Computed values

According to DFT-HSE06, Ag on the Ca site (4-fold site) in Ca<sub>3</sub>SnF<sub>2</sub> (Cmcm, No. 63) (1 in 12) has a theoretical widest DOS gap near the Fermi level E<sub>F</sub> of 1.093 eV and a theoretical E<sub>gap</sub> (HOMO-LUMO) of 0.000 eV.